Computed values

[HSE] Mg2AuSn (P4/mmm): bulk modulus B0 = 61 GPa
[r²SCAN] In2LaO6Sc (No. 148): min. optical phonon freq. at Γ (imag. as negative) = 104.8 cm^-1, average ε∞ = 3.880, long-wavelength refractive index n∞ averaged over polarisation directions = 1.970, birefringence n∥ − n⊥ relative to the optic axis = -0.079
[GGA-PBEsol] AlAu2Sr (No. 166): ΔHf = -0.6 eV atom⁻¹
[AM05] antiperovskite Lu3AlC (Pm-3m) (remark: without LO-TO splitting): top zone-centre optical mode = 371 cm^-1
[HSE] MoSi6W2 (No. 69): density of states within about 0.2 eV of the Fermi energy = 0.052 states/eV per atom
[DFT-LDA] STeTi (No. 187), 6 GPa: volume per atom = 19 Å3/atom
[MACE-MPA-0 (machine-learned potential)] CGeSi10 (No. 156), -2% isotropic strain within the (0001) plane: volume per atom = 19 Å3/atom
[HSE] C2KS2 (No. 139): computed energy band gap = 2.3 eV
[DFT-LDA] Cd2InNaSe4 (No. 121): ΔHf = -0.6 eV atom⁻¹
[r2SCAN+D3(BJ)-ATM] AlAsIn3P3 (No. 38), -2.4% isotropic strain within the (010) plane: strain energy = 12.79 meV per atom, avg. in-plane stress (+ = tension) = -3.488 GPa
[GGA-PBEsol] LuCoPO (P4/nmm), +1.5% biaxial strain in the (001) plane (remark: without LO-TO splitting): top zone-centre optical mode = 547 cm^-1
[AM05] F3Na3O3W (No. 146): volume per atom = 14 Å3/atom
[rVV10] S3SeWZr (No. 156): density of states within about 0.2 eV of the Fermi energy = 0.305 states/eV per atom, shear modulus (VRH average) = 29.88 GPa, VRH Young's modulus = 72.77 GPa, elastic stiffness coefficient c11 = 134.7 GPa, elastic stiffness coefficient c12 = 23.71 GPa, elastic stiffness coefficient c13 = 14.25 GPa
[SOGGA] NiTe5 (No. 10): volume per atom = 26 Å3/atom
[PET-OMAD-S (machine-learned potential)] AgAuMg2 (No. 225), relaxed from I4/mmm: relative energy E_rel (reference: Fm-3m structure) = -0.13 meV per atom
[HSE] Al2B3N5 (No. 160): computed energy band gap = 4.0 eV
[r²SCAN] bismuth oxyselenide (No. 139): elastic stiffness coefficient c44 = 8.88 GPa, polycrystalline Poisson's ratio ν (Hill average) = 0.361, polycrystalline longitudinal elastic wave velocity vl = 3.605 km s⁻¹, transverse elastic wave velocity in the polycrystal = 1.683 km s⁻¹, Debye temperature from elastic constants = 212.7 K; vs observed: Poisson's ratio 0.36, longitudinal speed of sound 3541 m/s, or 3.541 km/s, transverse speed of sound 1637 m/s, or 1.637 km/s
[M06-SX] Hg3S3SeZn (No. 156): computed energy band gap = 0.6 eV
[r²SCAN] LiNbO3-type zinc metastannate, +1% isotropic strain within the (11-20) plane: volume per atom = 11 Å3/atom
[GGA-PBEsol] Fe3LaO9Sr2 (No. 164): net magnetic moment μ = 0.6 μ_B/atom
[r²SCAN] Au3BiSb2Sn6 (No. 12), under uniaxial strain of +1.5% in the [001] direction: density of states within about 0.4 eV of the Fermi energy = 0.442 states/eV per atom
[PET-OMat-S (machine-learned potential)] Pd4Pt4Zr (No. 8): ΔHf = -0.5 eV atom⁻¹
[DFT-LDA] Ga5Rh4Ru (No. 123): density of states within about 0.2 eV of the Fermi energy = 0.267 states/eV per atom
[r²SCAN] K2LiIrCl6 (I4/m): Debye temperature from elastic constants = 203.4 K
[r²SCAN] Pb2Sb2O4BrCl (Amm2), +1.6% uniaxial strain along [001]: static relative permittivity = 28
[GGA-PBEsol] BaGeHIn (No. 156): min. optical phonon freq. at Γ (imag. as negative) = 93.69 cm^-1
[DFT-LDA] H6LiRuTl (No. 149): hole effective mass mh* harmonically averaged over directions = 0.435 m₀
[HSEsol] CsAgTe (P63/mmc): computed lowest direct bandgap = 1.384 eV
[r²SCAN] ZnAl2GeN4 (I-42m) (remark: doubtful: two programs disagree under PBEsol): c-axis lattice thermal conductivity at 300 K = 70.33 W/m-K
[SOGGA] LiNbO2 (P63/mmc), +2% biaxial strain in the (10-10) plane, other dimensions held (remark: without LO-TO splitting): top zone-centre optical mode = 687 cm^-1
[GGA-PBEsol] Rh3Sb (No. 194): min. optical phonon freq. at Γ (imag. as negative) = -61.23 cm^-1
[r²SCAN] strontium hexafluorozirconate (No. 225) (remark: without LO-TO splitting): top zone-centre optical mode = 617 cm^-1